First-principles data

Q: What does WC give for the lithium iron niobium oxide LiFeNb2O6 (Pmm2) (at 8 GPa)?
A: The average DOS within approximately ±0.2 eV of the Fermi level is 0.395 states/eV per atom, the electron spin polarization in an energy window around EF is -82.75 % and the maximum spin magnetic moment on a single atom is 3.324 μB.

Q: What does PBEsol give for β1-V2H (+3% biaxial strain in the (001) plane, other dimensions held)?
A: The average DOS within approximately ±0.2 eV of the Fermi level is 0.724 states/eV per atom, the average band velocity magnitude at EF is 3.359 10⁵ m/s, the elastic strain energy is 22.41 meV per atom and the mean in-plane stress (negative in compression) is 11.96 GPa.

Q: What does rSCAN give for AlBNP (P-6m2)?
A: The average DOS within approximately ±0.2 eV of the Fermi level is 0.466 states/eV per atom and the average band velocity magnitude at EF is 3.862 10⁵ m/s.

Task: estimate the AM05 result for Cu3Au-type Pt3Zn.
Answer: average DOS within approximately ±0.2 eV of the Fermi level 0.897 states/eV per atom

Task: estimate the WC result for a sheet of HfZrSe2Te2 (remark: doubtful).
Answer: average DOS within approximately ±0.2 eV of the Fermi level 0.187 states/eV per atom

Task: estimate the PBEsol result for ordered In0.5Ga0.5Sb (P3m1) (remark: doubtful).
Answer: average DOS within approximately ±0.2 eV of the Fermi level 0.029 states/eV per atom

Task: estimate the r2SCAN result for intermetallic CuZr (Cm) (-1% biaxial strain in the (001) plane).
Answer: average DOS within approximately ±0.2 eV of the Fermi level 0.888 states/eV per atom, elastic strain energy 1.893 meV per atom and mean in-plane stress (negative in compression) -1.622 GPa

Task: estimate the r2SCAN result for cuprostibite (Cu2Sb) (-1% uniaxial strain along [110]).
Answer: average DOS within approximately ±0.2 eV of the Fermi level 0.272 states/eV per atom, elastic strain energy 0.408 meV per atom and stress along the uniaxial loading direction (positive for tension) -0.861 GPa

Task: estimate the LDA result for Zr2AgCuSi4 (P-4m2) (+1% uniaxial strain along [110]).
Answer: average DOS within approximately ±0.2 eV of the Fermi level 0.394 states/eV per atom, elastic strain energy 1.272 meV per atom and stress along the uniaxial loading direction (positive for tension) 2.459 GPa

Q: What does LDA (VWN) give for the niobium nickel silicide NbNiSi (F-43m) (-2.25% biaxial strain in the (111) plane, other dimensions held)?
A: The average DOS within approximately ±0.2 eV of the Fermi level is 0.853 states/eV per atom and the average band velocity magnitude at EF is 3.361 10⁵ m/s.

Q: What does r2SCAN give for the platinum palladium silicide PtPdSi2 (Pmn21) (-4.5% uniaxial strain along [100], other dimensions held)?
A: The average DOS within approximately ±0.2 eV of the Fermi level is 0.258 states/eV per atom and the stress along the uniaxial loading direction (positive for tension) is -11.05 GPa.

Q: What does PBE give for Hf4Al2CN (P-3m1) (-0.8% biaxial strain in the (0001) plane)?
A: The average DOS within approximately ±0.2 eV of the Fermi level is 0.355 states/eV per atom, the elastic strain energy is 1.757 meV per atom and the mean in-plane stress (negative in compression) is -2.107 GPa.

Task: estimate the revPBE result for NbMoN2 (P-3m1) (+1.5% biaxial strain in the (0001) plane).
Answer: average DOS within approximately ±0.2 eV of the Fermi level 0.457 states/eV per atom

Q: What does LDA give for Ag2Cu2PF (P4mm)?
A: The average DOS within approximately ±0.2 eV of the Fermi level is 0.129 states/eV per atom.

Task: estimate the TPSS result for the lead nickel oxide PbNi2O3 (Cmmm).
Answer: average DOS within approximately ±0.2 eV of the Fermi level 0.483 states/eV per atom, electron spin polarization in an energy window around EF -42.47 % and maximum spin magnetic moment on a single atom 0.507 μB

Q: What does LDA give for the rhenium telluride ReTe2 (P63/mmc)?
A: The average DOS within approximately ±0.2 eV of the Fermi level is 0.922 states/eV per atom.

Task: estimate the PW91 result for Zr4CN3 (R-3m) (-2.4% biaxial strain in the (0001) plane).
Answer: average DOS within approximately ±0.2 eV of the Fermi level 0.272 states/eV per atom

Q: What does PBEsol give for intermetallic La2Co3 (Cmce) (-2% biaxial strain in the (001) plane)?
A: The average DOS within approximately ±0.2 eV of the Fermi level is 0.928 states/eV per atom, the electron spin polarization in an energy window around EF is -31.16 %, the elastic strain energy is 3.139 meV per atom and the mean in-plane stress (negative in compression) is -1.433 GPa.

Q: What does PBEsol+SOC give for In2NSe (R-3m)?
A: The average DOS within approximately ±0.2 eV of the Fermi level is 0.249 states/eV per atom and the average band velocity magnitude at EF is 9.371 10⁵ m/s.

Q: What does PBEsol give for an isolated sheet of niobium tin sulfide NbSnS4?
A: The average DOS within approximately ±0.2 eV of the Fermi level is 0.453 states/eV per atom.

Q: What does PBE give for intermetallic HgNb2 (P63/mmc) (on the lattice of MgNb2)?
A: The average DOS within approximately ±0.2 eV of the Fermi level is 0.566 states/eV per atom.

Q: What does TPSS give for intermetallic Cu2NiSn (Pmmn)?
A: The average DOS within approximately ±0.2 eV of the Fermi level is 0.396 states/eV per atom.

Q: What does SCC-DFTB (tight binding) give for fcc Ag (+1.2% uniaxial strain along [110]) (remark: doubtful: the differences between the cells may be largely numerical noise or rounding)?
A: The average DOS within approximately ±0.2 eV of the Fermi level is 0.339 states/eV per atom and the average band velocity magnitude at EF is 11.66 10⁵ m/s.

Task: estimate the r2SCAN result for intermetallic AuAgZn2 (Fm-3m).
Answer: average DOS within approximately ±0.2 eV of the Fermi level 0.234 states/eV per atom and average band velocity magnitude at EF 14.71 10⁵ m/s